DFT results

- Cl5Cs2FKPd [Cm]: HSE06 theoretical Eg 0.00 eV
- CdTi2 [I4/mmm], on the lattice of Ti2Zn: LDA+SOC frequency of the lowest Γ-point optical mode (negative values denote imaginary frequencies) 187.7 cm-1
- LuO4V [Cmcm]: r2SCAN+D3(BJ)-ATM frequency of the lowest Γ-point optical mode (negative values denote imaginary frequencies) 68.61 cm-1, mean clamped-ion dielectric constant 3.794, static refractive index n(0) averaged over directions 1.948
- Ag2O3 [Fdd2], -1.5% uniaxial strain along [001]: PBEsol frequency of the lowest Γ-point optical mode (negative values denote imaginary frequencies) 104.4 cm-1
- BaF5Y [P4/mmm]: B1WC theoretical minimum vertical band gap 8.407 eV
- AsMgPSn [I212121]: r²SCAN volumetric mass density 3.932 g cm⁻³, average nearest-neighbour interatomic distance 2.557 Å, a 5.955 Å, unit-cell edge length b 6.027 Å, cell length c 11.72 Å, average distance from the Mg site to its 4 nearest neighbors 2.583 Å
- F6Fr2Hf [P-3m1]: PET-MAD-S 1.6 (machine-learned potential) volume 21.9 A^3/atom
- BiNOTh2 [P3m1]: SevenNet-0 (machine-learned potential) G_Hill 33.00 GPa, VRH-averaged elastic modulus E 89.78 GPa, C11 147.0 GPa, C12 91.80 GPa, C13 82.15 GPa, C33 158.1 GPa
- Ta5VCN5 [P3m1]: HSE06 volume 10.4 A^3/atom
- Ge2O6Zr [P-31m]: PBEsol (remark: doubtful) harmonic average of the effective mass of holes over crystal directions 1.884 m_0
- BCa2Co2Si [Immm], -2% biaxial strain in the (100) plane: HSE06 frequency of the lowest Γ-point optical mode (negative values denote imaginary frequencies) 104.3 cm-1
- HfO10Ta2W [P4], on the lattice of HfV2WO10: HSE06 average nearest-neighbour interatomic distance 1.835 Å, average distance from the Ta site to its 4 nearest neighbors 1.844 Å
- TaRhNiAu [I-4m2]: WC electronic density of states near the Fermi level (within about 0.2 eV) 0.403 states/eV per atom, average vF 4.886 10⁵ m/s
- BaS2Sc2Se2 [Cccm]: PBEsol formation energy -1.78 eV atom⁻¹
- FH2K2Rb [I4/mmm], +1.5% biaxial strain in the (001) plane: r²SCAN volume 22.9 A^3/atom
- GeHfNbTi [P4mm]: PBEsol electronic density of states near the Fermi level (within about 0.2 eV) 0.733 states/eV per atom, average vF 3.454 10⁵ m/s, G_Hill 52.96 GPa, VRH-averaged elastic modulus E 141.3 GPa, C11 186.7 GPa, C12 133.3 GPa
- ThCr2Si2-type BaRh2As2 [I4/mmm]: rSCAN formation energy -0.92 eV atom⁻¹
- BCd2Cl2CsO3 [R32]: r2SCAN+D3(BJ) harmonic average of the effective mass of holes over crystal directions 2.157 m_0, highest Γ-point phonon frequency of the simulation cell 1242 cm-1
- InLu2S [R-3m]: PET-OMat-S (machine-learned potential) formation energy -1.14 eV atom⁻¹
- Ge2La2NbTi [P-4m2], -1% biaxial strain in the (001) plane: HISS volume 23.8 A^3/atom
- Cd4Hg2SSe2Te3 [C2]: PBEsol (remark: doubtful: it relaxed to a cell whose proportions differ from the given one's by over 8%) highest Γ-point phonon frequency of the simulation cell 254.1 cm-1, ΔE_mix vs. Imm2 Cd2HgSeTe2 and Imm2 Cd2HgSeS2 15.20 meV per atom
- Sc5Ga3N8 [Immm]: DD-r2SCANH theoretical minimum vertical band gap 1.802 eV
- Na2GeN2 [I4/mmm], +0.75% biaxial strain in the (100) plane: r²SCAN volume 16.5 A^3/atom
- orthorhombic MgN2Si, +2.25% biaxial strain in the (100) plane: r²SCAN volume 10.9 A^3/atom